Computed values

Calculations on Zn4Al3 (space group #176) with SevenNet-l3i5 (machine-learned potential) (remark: without LO-TO splitting) yield a highest Γ-point phonon frequency of 288 cm⁻¹. With PBEsol, we obtain for MgTi4InN2 (space group #187) (remark: without LO-TO splitting) a highest Γ-point phonon frequency of 607 cm⁻¹. Calculations on Hg2SiS4 (space group #121) with PET-OMat-S (machine-learned potential) (remark: without LO-TO splitting) yield a highest Γ-point phonon frequency of 496 cm⁻¹. With PBEsol, we obtain for ordered SnAs0.8P0.2 (space group #139) (remark: without LO-TO splitting) a highest Γ-point phonon frequency of 222 cm⁻¹. With PET-OMat-S (machine-learned potential), we obtain for IrSiTe (space group #14) (remark: without LO-TO splitting) a highest Γ-point phonon frequency of 471 cm⁻¹. Calculations on SrIr4Ga2Ge4 (space group I-42m) with SevenNet-0 (machine-learned potential) (remark: without LO-TO splitting) yield a highest Γ-point phonon frequency of 270 cm⁻¹. Calculations on Cs4CaF5 (space group #87) with PBEsol (remark: without LO-TO splitting) yield a highest Γ-point phonon frequency of 374 cm⁻¹. Calculations on MnPt5 (space group #65) with PET-OMat-S (machine-learned potential) (remark: without LO-TO splitting) yield a highest Γ-point phonon frequency of 199 cm⁻¹. Calculations on ScMnGe (space group #129) with PBEsol (remark: without LO-TO splitting) yield a highest Γ-point phonon frequency of 288 cm⁻¹. With MACE-MPA-0 (machine-learned potential), we obtain for YCuO3 (space group #57) (remark: without LO-TO splitting) a highest Γ-point phonon frequency of 623 cm⁻¹. With PBEsol, we obtain for HfZr3VN5 (space group #107) (remark: not the ground state; without LO-TO splitting) a highest Γ-point phonon frequency of 663 cm⁻¹. Calculations on TiNb2Si2 (space group #127) with PET-MAD-S 1.6 (machine-learned potential) (remark: without LO-TO splitting) yield a highest Γ-point phonon frequency of 444 cm⁻¹. Calculations on SrRh2As2 (space group #14) with PBEsol (remark: without LO-TO splitting) yield a highest Γ-point phonon frequency of 269 cm⁻¹. Calculations on ScPb2BiO6 (space group #14) with PBEsol (remark: without LO-TO splitting) yield a highest Γ-point phonon frequency of 660 cm⁻¹. With PBEsol, we obtain for AcHO2 (space group #11) (remark: without LO-TO splitting) a highest Γ-point phonon frequency of 3662 cm⁻¹. With PET-OMat-S (machine-learned potential), we obtain for BaCuCrAs2 (space group #119) (remark: without LO-TO splitting) a highest Γ-point phonon frequency of 239 cm⁻¹. With PET-OMAD-S (machine-learned potential), we obtain for CaZnGa3 (space group I-4m2) (remark: without LO-TO splitting) a highest Γ-point phonon frequency of 241 cm⁻¹. With PET-MAD-S 1.6+D3(BJ) (machine-learned potential), we obtain for CaPS3 (space group R-3) (remark: without LO-TO splitting) a highest Γ-point phonon frequency of 558 cm⁻¹. Calculations on BaAuNiSn2 (space group P4/nmm) with PBEsol (remark: without LO-TO splitting) yield a highest Γ-point phonon frequency of 198 cm⁻¹. With PET-OMat-S (machine-learned potential), we obtain for YTi2Al4 (space group #139) (remark: without LO-TO splitting) a highest Γ-point phonon frequency of 330 cm⁻¹. Calculations on Mn2NiAl3 (space group #123) with PBEsol (remark: without LO-TO splitting) yield a highest Γ-point phonon frequency of 345 cm⁻¹. Calculations on ordered Cd0.25Zn0.75Se0.75Te0.25 (space group #156) with Stillinger-Weber (force field) (remark: without LO-TO splitting) yield a highest Γ-point phonon frequency of 323 cm⁻¹. Calculations on CsReCl6 (space group R-3) with PBEsol (remark: without LO-TO splitting) yield a highest Γ-point phonon frequency of 373 cm⁻¹. With r²SCAN, we obtain for ZrTiSn (space group #139) (remark: doubtful; without LO-TO splitting) a highest Γ-point phonon frequency of 246 cm⁻¹.